| Formula | Space group | Case | Theory | Remark | Result |
|---|---|---|---|---|---|
| interstitial H in amorphous In-Ga-Zn oxide (In:Ga:Zn = 1:3:6) | - | charge +1, as a hydroxyl whose O is bonded to Zn at 1.97 Å, Zn at 2.07 Å, In at 2.34 Å, with the next O 1.77 Å from H | r2SCAN | a learned potential made the glass; this method's wavenumbers just missed their lab check | harmonic O-H stretch wavenumber 3180 cm-1; O-H bond length 0.993 Å; Bader charge of H 0.60 e |
| bare Ir(111) | - | Si atom (bonded to N and 3 C) of intact adsorbed SiMe3(NMe2), coverage 0.98 per nm² | RPBE ΔSCF on r2SCAN+rVV10 geometries | its lab check passed, but had no case like this | core-level Si 2p3/2 binding energy (from the Fermi level, calibrated to one measured line) 100.79 eV |
| zinc-blende BP | F-43m | interstitial Cr, neutral | PBEsol | from a small supercell, whose images affect the defect strongly | on-site force constant of Cr (in any direction) 25.4 eV/Å² |
| aqueous [Sn(NH3)2(OH)(H2O)]⁺ | - | distorted seesaw, singlet | B3LYP-D4/C-PCM with no outer waters | - | O-H bond length of the most positive H 0.971 Å; zero-point energy 291.3 kJ/mol; coordination number of Sn 4 |
| polar orthorhombic (Pca21) Hf0.5Zr0.5O2 with In on 12.5% of the cation sites and Ta on 12.5% of the cation sites | - | stress-free, one quasi-random Hf12Zr12In4Ta4O64 cell | HSE06 | not checked against measurements | lattice constant a 5.268 Å; lattice constant b 5.030 Å; lattice constant c 5.073 Å |
| H at a subsurface interstitial site of Ru(0001) | - | 9 H adatoms per cell (15.7 nm⁻²), the most weakly bound one moved to its preferred subsurface site no deeper than 2.15 Å while the rest remain adsorbed | rev-vdW-DF2 | - | height of H above the clean surface's top atoms -0.77 Å; distance from H to the nearest Ru 1.83 Å; distance from H to the nearest other H of the layer 3.30 Å; Bader charge of H -0.16 e |
| In2O3 in the amorphous state | - | O atom (bonded to 3 In at 2.10 to 2.13 Å), quenched sample no. 4, free of defects | r2SCAN | such values missed their lab check; a learned potential made the glass | quadrupole coupling C_Q of ¹⁷O 4.82 MHz; field-gradient asymmetry η 0.15 |
| gas-phase reaction SbH2(NEt2) → SbH2 + NEt2 | - | - | ωB97M-V//PBE0-D3(BJ) | not checked against measurements | bond dissociation enthalpy at 298 K 194.2 kJ/mol; Gibbs energy of reaction at 298 K and 1 bar 143 kJ/mol; Gibbs energy of reaction at 500 K and 1 bar 108 kJ/mol; Gibbs energy of reaction at 700 K and 1 bar 75 kJ/mol |